Simulation summary

According to DLPNO-CCSD(T)/CBS//B3LYP-D4 plus ωB97M-V/SMD solvation, the aqueous reaction HCl + Sn(OH)3(OSi(OH)3) → Si(OH)4 + SnCl(OH)3 (undissociated molecules at 1 mol/L in pure water, no explicit solvent) (remark: checked against only a few measurements) has a reaction free energy at 25 °C of -58.1 kJ mol⁻¹. According to r2SCAN-D4/SMD//B3LYP-D4, the process NH2OH + SiF(NH2)2(NHSiH3) → SiF(NH2)2(ONH2) + SiH3(NH2) in the aqueous phase (in pure water, 1 M undissociated molecules, continuum solvation only) (remark: checked against only a few measurements) has a reaction free energy at 25 °C of -27.9 kJ mol⁻¹. At the ωB97M-V/C-PCM//B3LYP-D4 level, the process H2O2 + GeH2(OH)(SiH3) → H2O + GeH2(OOH)(SiH3) in the aqueous phase (in pure water, 1 M undissociated molecules, continuum solvation only) (remark: checked against only a few measurements) shows a reaction free energy at 25 °C of 5.8 kJ mol⁻¹. At the r2SCAN-D4/SMD//B3LYP-D4 level, the reaction of Sn(OH)3(OSi(OH)3) with HF in water to yield Si(OH)4 and SnF(OH)3 (in pure water, 1 M undissociated molecules, continuum solvation only) (remark: checked against only a few measurements; the continuum hydrates HF too weakly) shows a reaction free energy at 25 °C of -33.4 kJ mol⁻¹. At the r2SCAN-D4/SMD//B3LYP-D4 level, the aqueous reaction H8N4Si2 (SMILES N[Si]1(N)N[SiH2]N1) + H2O → Si(OH)(NH2)2(NHSiH2NH2) (in pure water, 1 M undissociated molecules, continuum solvation only) (remark: checked against only a few measurements) shows a reaction free energy at 25 °C of -93.8 kJ mol⁻¹. According to PBE0-D3(BJ)/SMD//B3LYP-D4, the aqueous reaction HBr + Ta(O)(OH)2(OTa(O)(OH)2) → Ta(O)Br(OH)2 + Ta(O)(OH)3 (undissociated molecules at 1 mol/L in pure water, no explicit solvent) (remark: checked against only a few measurements) has a reaction free energy at 25 °C of -13.5 kJ mol⁻¹. At the PBE0-D3(BJ)/SMD//B3LYP-D4 level, the aqueous conversion of SiF(NH2)3 and H3PO4 into NH3 and SiF(NH2)2(OP(O)(OH)2) (in pure water, 1 M undissociated molecules, continuum solvation only) (remark: checked against only a few measurements) shows a reaction free energy at 25 °C of -51.2 kJ mol⁻¹. According to PBE0-D3(BJ)/SMD//B3LYP-D4, the aqueous conversion of SiF(NHSiH3)3 and H2SO4 into SiH3(NH2) and SiF(NHSiH3)2(OS(O)2(OH)) (in pure water, 1 M undissociated molecules, continuum solvation only) (remark: checked against only a few measurements) has a reaction free energy at 25 °C of -30.7 kJ mol⁻¹. According to ωB97M-V/C-PCM//B3LYP-D4, the process NH2OH + Si(NH2)(NHSiH3)3 → NH3 + Si(ONH2)(NHSiH3)3 in the aqueous phase (in pure water, 1 M undissociated molecules, continuum solvation only) (remark: checked against only a few measurements) has a reaction free energy at 25 °C of -41.5 kJ mol⁻¹. According to ωB97M-V/C-PCM//B3LYP-D4, the process H2O + InCl2(AsH2)(H2O) → AsH3 + InCl2(OH)(H2O) in the aqueous phase (in pure water, 1 M undissociated molecules, continuum solvation only) (remark: checked against only a few measurements) has a reaction free energy at 25 °C of 50.7 kJ mol⁻¹. At the ωB97M-V/C-PCM//B3LYP-D4 level, the aqueous reaction H2O + Ge(SiH3)3(OSiH3) → Ge(OH)(SiH3)2(OSiH3) + SiH4 (undissociated molecules at 1 mol/L in pure water, no explicit solvent) (remark: checked against only a few measurements) shows a reaction free energy at 25 °C of -26.1 kJ mol⁻¹. According to DLPNO-CCSD(T)/CBS//B3LYP-D4 plus ωB97M-V/SMD solvation, the process H2O2 + Ge(OH)3(GeH3) → H2O + Ge(OH)3(OGeH3) in the aqueous phase (in pure water, 1 M undissociated molecules, continuum solvation only) (remark: checked against only a few measurements) has a reaction free energy at 25 °C of -372.7 kJ mol⁻¹. According to DLPNO-CCSD(T)/CBS//B3LYP-D4 plus ωB97M-V/SMD solvation, the aqueous reaction HF + [Si(OH)3(OB(OH)3)]⁻ → [B(OH)4]⁻ + SiF(OH)3 (in pure water, 1 M undissociated molecules, continuum solvation only) (remark: ωB97M-V favors borates' fluorination far too much, to judge by measurements; the continuum hydrates HF too weakly; continuum solvation is poor at so high a charge) has a reaction free energy at 25 °C of -24.1 kJ mol⁻¹. According to DLPNO-CCSD(T)/CBS//B3LYP-D4 plus ωB97M-V/SMD solvation, the process H2O + Ti(OH)3(OTiF3) → TiF3(OH) + Ti(OH)4 in the aqueous phase (in pure water, 1 M undissociated molecules, continuum solvation only) (remark: checked against only a few measurements) has a reaction free energy at 25 °C of 23.9 kJ mol⁻¹. At the DLPNO-CCSD(T)/CBS//B3LYP-D4 plus ωB97M-V/SMD solvation level, the process Cl2 + Si(OH)(SiH3)3 → SiCl(OH)(SiH3)2 + SiH3Cl in the aqueous phase (in pure water, 1 M undissociated molecules, continuum solvation only) (remark: checked against only a few measurements) shows a reaction free energy at 25 °C of -374.9 kJ mol⁻¹. According to ωB97M-V/SMD//B3LYP-D4, the reaction of Ti(OH)3(OTi(OH)3) with NH3 in water to yield Ti(OH)3(NH2) and Ti(OH)4 (in pure water, 1 M undissociated molecules, continuum solvation only) (remark: checked against only a few measurements) has a reaction free energy at 25 °C of 25.7 kJ mol⁻¹ and a ΔE_elec of reaction of 30.6 kJ mol⁻¹. According to r2SCAN-D4/SMD//B3LYP-D4, the process HF + Si(OH)3(GeH3) → SiF(OH)3 + GeH4 in the aqueous phase (in pure water, 1 M undissociated molecules, continuum solvation only) (remark: checked against only a few measurements; the continuum hydrates HF too weakly) has a reaction free energy at 25 °C of -145.1 kJ mol⁻¹. At the ωB97M-V/SMD//B3LYP-D4 level, the reaction of Ta(O)(OH)2(NHTa(O)(OH)2) with H2O in water to yield Ta(O)(OH)2(NH2) and Ta(O)(OH)3 (in pure water, 1 M undissociated molecules, continuum solvation only) (remark: checked against only a few measurements) shows a reaction free energy at 25 °C of -43.1 kJ mol⁻¹ and a ΔE_elec of reaction of -33.3 kJ mol⁻¹. According to ωB97M-V/SMD//B3LYP-D4, the process S(O)2(OH)(OOH) + SiH2(SiH3)2 → H2SO4 + SiH2(SiH3)(OSiH3) in the aqueous phase (in pure water, 1 M undissociated molecules, continuum solvation only) (remark: checked against only a few measurements) has a reaction free energy at 25 °C of -512.2 kJ mol⁻¹ and a ΔE_elec of reaction of -517.1 kJ mol⁻¹. At the r2SCAN-D4/SMD//B3LYP-D4 level, the reaction of Ta(O)(OH)2(OTa(O)(OH)2) with H2O2 in water to yield Ta(O)(OH)3 and Ta(O)(OH)2(OOH) (in pure water, 1 M undissociated molecules, continuum solvation only) (remark: checked against only a few measurements) shows a reaction free energy at 25 °C of 15.9 kJ mol⁻¹. At the r2SCAN-D4/SMD//B3LYP-D4 level, the aqueous reaction HF + SiH(OSiH3)3 → SiHF(OSiH3)2 + SiH3(OH) (undissociated molecules at 1 mol/L in pure water, no explicit solvent) (remark: checked against only a few measurements; the continuum hydrates HF too weakly) shows a reaction free energy at 25 °C of -30.1 kJ mol⁻¹. At the DLPNO-CCSD(T)/CBS//B3LYP-D4 plus ωB97M-V/SMD solvation level, the process SiH2(CH3)(SiH2OH) + H2O2 → SiH2(CH3)(OSiH2OH) + H2O in the aqueous phase (in pure water, 1 M undissociated molecules, continuum solvation only) (remark: checked against only a few measurements) shows a reaction free energy at 25 °C of -559.2 kJ mol⁻¹. At the DLPNO-CCSD(T)/CBS//B3LYP-D4 plus ωB97M-V/SMD solvation level, the process HF + Ge(OH)(GeH3)3 → GeH4 + GeF(OH)(GeH3)2 in the aqueous phase (in pure water, 1 M undissociated molecules, continuum solvation only) (remark: checked against only a few measurements; the continuum hydrates HF too weakly) shows a reaction free energy at 25 °C of -34.5 kJ mol⁻¹. According to DLPNO-CCSD(T)/CBS//B3LYP-D4 plus ωB97M-V/SMD solvation, the transformation of Si(OH)3(OBF(OH)) into P(O)(OH)2(OBF(OH)) by aqueous H3PO4 with Si(OH)4 as the by-product (in pure water, 1 M undissociated molecules, continuum solvation only) (remark: checked against only a few measurements) has a reaction free energy at 25 °C of 7.9 kJ mol⁻¹. At the DLPNO-CCSD(T)/CBS//B3LYP-D4 plus ωB97M-V/SMD solvation level, the process H3PO4 + Si(OH)3(OBF2) → P(O)(OH)2(OBF2) + Si(OH)4 in the aqueous phase (in pure water, 1 M undissociated molecules, continuum solvation only) (remark: checked against only a few measurements) shows a reaction free energy at 25 °C of 17.7 kJ mol⁻¹. At the PBE0-D3(BJ)/SMD//B3LYP-D4 level, the aqueous reaction H2O + Al(OH)2(OAlF(OH)(H2O))(H2O) → AlF(OH)2(H2O) + Al(OH)3(H2O) (undissociated molecules at 1 mol/L in pure water, no explicit solvent) (remark: checked against only a few measurements) shows a reaction free energy at 25 °C of 44.3 kJ mol⁻¹. According to LC-ωPBE-D3(BJ)/SMD//B3LYP-D4, the aqueous reaction HF + Si(OH)(GeH3)(SiH3)2 → SiF(OH)(SiH3)2 + GeH4 (undissociated molecules at 1 mol/L in pure water, no explicit solvent) (remark: checked against only a few measurements; the continuum hydrates HF too weakly) has a reaction free energy at 25 °C of -105.7 kJ mol⁻¹. At the DLPNO-CCSD(T)/CBS//B3LYP-D4 plus ωB97M-V/SMD solvation level, the aqueous reaction H2O2 + SiH(GeH3)(SiH3)2 → H2O + SiH(SiH3)2(OGeH3) (undissociated molecules at 1 mol/L in pure water, no explicit solvent) (remark: checked against only a few measurements) shows a reaction free energy at 25 °C of -408.9 kJ mol⁻¹. At the PBE0-D3(BJ)/SMD//B3LYP-D4 level, the process CH3C(O)OOH + SiH(OSiH3)3 → CH3COOH + Si(OH)(OSiH3)3 in the aqueous phase (in pure water, 1 M undissociated molecules, continuum solvation only) (remark: checked against only a few measurements) shows a reaction free energy at 25 °C of -437.6 kJ mol⁻¹. According to DLPNO-CCSD(T)/CBS//B3LYP-D4 plus ωB97M-V/SMD solvation, the solution-phase reaction HCl + Zn(OH)(OZn(OH)(H2O)2)(H2O)2 → ZnCl(OH)(H2O)2 + Zn(OH)2(H2O)2 (H2O solvent) (in pure water, 1 M undissociated molecules, continuum solvation only) (remark: checked against only a few measurements) has a reaction free energy at 25 °C of -59.8 kJ mol⁻¹. According to ωB97M-V/C-PCM//B3LYP-D4, the process H2O + SiH(GeH3)(SiH3)2 → SiH(OH)(GeH3)(SiH3) + SiH4 in the aqueous phase (in pure water, 1 M undissociated molecules, continuum solvation only) (remark: checked against only a few measurements) has a reaction free energy at 25 °C of -65.9 kJ mol⁻¹. According to r2SCAN-D4/SMD//B3LYP-D4, the aqueous reaction H2O2 + H16Si10 (SMILES [SiH2]1[SiH]2[SiH2][SiH]3[SiH2][SiH]1[SiH2][SiH]([SiH2]2)[SiH2]3) → H2O + H16OSi10 (SMILES O[Si]12[SiH2][SiH]3[SiH2][SiH]([SiH2][SiH]([SiH2]3)[SiH2]1)[SiH2]2) (in pure water, 1 M undissociated molecules, continuum solvation only) (remark: checked against only a few measurements) has a reaction free energy at 25 °C of -391.7 kJ mol⁻¹.